First-principles data

A substitutional Sb dopant neighboring a substitutional Se dopant in c-elemental silicon (lowest-energy structure taken separately for each charge) was studied in HSE06 (remark: a charge isn't stable at this strain), where its charge transition level ε(+1/0) relative to the VBM at +2% biaxial strain in the (001) plane, most favorable defect orientation equals 0.810 eV.